Calculated properties

Calculations on monoclinic AlCs<sub>2</sub>Te<sub>4</sub>V [C2] with HSE06 yield a calculated E<sub>gap</sub> of 1.98 eV.

With revM06, we obtain for Mg2Zn3S5 [R3m] a calculated E<sub>gap</sub> of 5.12 eV.

Calculations on Pb2HfZrO6 [Imm2] with RS-DDH+SOC yield a calculated E<sub>gap</sub> of 2.94 eV.

Calculations on monoclinic CHf<sub>2</sub>N<sub>2</sub>Ti<sub>6</sub>Zr [Cm] with HSE06 yield a calculated E<sub>gap</sub> of 0.00 eV.

Calculations on tetragonal Al<sub>2</sub>As<sub>2</sub>GaP [I-4m2] (+3.6% (001) biaxial strain) with MN15-L yield a calculated E<sub>gap</sub> of 1.45 eV.

Calculations on rock-salt quicklime [Fm-3m] (sheared by +5.4% between the [110] and [001] axes) with PBEsol+D3(BJ) yield a calculated E<sub>gap</sub> of 3.40 eV. In experiments on unstrained CaO (Fm-3m), the band gap is 6.9 eV (direct, from optical data).

Calculations on MgZn2N2 [P-3m1] (+1% biaxial strain in the (0001) plane) with sX-LDA yield a calculated E<sub>gap</sub> of 1.23 eV.

With DD-RSH-CAM, we obtain for orthorhombic LaLuS<sub>3</sub> [Cmcm] a calculated E<sub>gap</sub> of 1.85 eV.

With MN12-L, we obtain for C40 CrSi2 [P6222] (-1% biaxial strain in the (0001) plane) a calculated E<sub>gap</sub> of 0.92 eV. In experiments on unstrained CrSi2 (P6222), the band gap is 0.3 eV (approximate).

With optB88-vdW, we obtain for orthorhombic AsAu [Imma] (constrained to the AuP lattice) a calculated E<sub>gap</sub> of 0.00 eV.

With HSE06, we obtain for orthorhombic niobium disilicide (NbSi<sub>2</sub>) [Cmcm] (-1.2% (001) biaxial strain) a calculated E<sub>gap</sub> of 0.00 eV. Experimentally, unstrained NbSi2 (P6222) has a band gap of 0 eV (a metal, no gap).

Calculations on rhombohedral BScSe<sub>3</sub> [R-3c] with LDA yield a calculated E<sub>gap</sub> of 0.74 eV.

With rev-vdW-DF2, we obtain for orthorhombic Al<sub>2</sub>GaP<sub>3</sub> [Immm] a calculated E<sub>gap</sub> of 0.00 eV.

Calculations on orthorhombic HgTe<sub>6</sub>Zn<sub>5</sub> [C222] with r²SCANh yield a calculated E<sub>gap</sub> of 1.80 eV.

Calculations on hexagonal BaGa<sub>2</sub>Sn<sub>3</sub> [P6/mmm] with HSE06 yield a calculated E<sub>gap</sub> of 0.00 eV.

With revM11, we obtain for monoclinic HgNa<sub>2</sub>SSe<sub>3</sub>Si [Cm] a calculated E<sub>gap</sub> of 6.04 eV.

With r²SCAN0+SOC, we obtain for monoclinic Al<sub>5</sub>As<sub>3</sub>NP [Cm] a calculated E<sub>gap</sub> of 2.16 eV.

With optB88-vdW, we obtain for K2NiF4-type barium orthostannate (uniaxial [001] strain of +1%) a calculated E<sub>gap</sub> of 2.85 eV.

With HSE06, we obtain for Au8Mn3Cu [C2/m] a calculated E<sub>gap</sub> of 0.00 eV.

With AM05, we obtain for Sc2ZnO4 [R3m] (at 8 GPa) a calculated E<sub>gap</sub> of 2.74 eV.

With B1WC, we obtain for MoSTe [R3m] (+2% biaxial strain in the (0001) plane) a calculated E<sub>gap</sub> of 0.96 eV.

With optB88-vdW, we obtain for orthorhombic Ag<sub>3</sub>Al<sub>2</sub>Ca [Cmmm] a calculated E<sub>gap</sub> of 0.00 eV.

Calculations on tetragonal InMg<sub>2</sub>Y<sub>3</sub> [P4/mmm] (constrained to the Y<sub>3</sub>Ag<sub>2</sub>In lattice) with HSE06 yield a calculated E<sub>gap</sub> of 0.00 eV.

Calculations on Tl2SeBr6 [I4/m] with HSE06 yield a calculated E<sub>gap</sub> of 2.70 eV.

With HSE06, we obtain for MnCu2Ga [P4/mmm] (remark: not the ground state; doubtful: it relaxed to a cell whose proportions differ from the given one's by over 8%) a calculated E<sub>gap</sub> of 0.00 eV.

With r²SCAN-L, we obtain for orthorhombic AuBaGa<sub>2</sub>In [Imm2] a calculated E<sub>gap</sub> of 0.00 eV.

Calculations on tetragonal ordered Cd<sub>0.2</sub>Mg<sub>0.8</sub>O [I-4m2] (sheared by +6.75% between the [001] and [100] axes) with DD-r²SCANH yield a calculated E<sub>gap</sub> of 4.83 eV.

With r2SCAN, we obtain for tetragonal Mg<sub>2</sub>SrY [P4/mmm] a calculated E<sub>gap</sub> of 0.00 eV.

Calculations on Ni3Sn-type MoRh<sub>3</sub> with HSE06 yield a calculated E<sub>gap</sub> of 0.00 eV.

With DSH, we obtain for rhombohedral BeMg<sub>2</sub>Te<sub>5</sub>Zn<sub>2</sub> [R3m] (uniaxial [1-100] strain of -1.2%) a calculated E<sub>gap</sub> of 3.13 eV.

Calculations on monoclinic Al<sub>2</sub>N<sub>4</sub>SiZn [Pm] with PBEsol yield a calculated E<sub>gap</sub> of 2.41 eV.

Calculations on chalcopyrite zinc tin nitride (uniaxial [001] strain of +2%) with vdW-DF3-opt2 yield a calculated E<sub>gap</sub> of 0.00 eV.